Calculated properties

Within r2SCAN on HSE06 geometries, the H-N pair (H(i)–N(O)) in θ-alumina (+1 charge state, spin-1/2, at the O site with 3 Al neighbors at an average distance of 1.79 Å, near-C1 symmetry) (remark: this charge is never the stable one) is found to have a net spin on all the Al atoms of 0.00 electrons, a net spin on all the H atoms of 0.00 electrons, a net spin on all the N atoms of 0.84 electrons and a net spin on all the O atoms of 0.16 electrons.
Within hybrid DFT (HSE06), the Zr-Sc pair (ZrAl–ScAl) in wurtzite aluminum nitride (0 charge state, S = 1/2, symmetry close to C1) is found to have a net spin on all the Al atoms of 0.14 electrons, a net spin on all the N atoms of 0.24 electrons, a net spin on all the Sc atoms of 0.29 electrons and a net spin on all the Zr atoms of 0.32 electrons.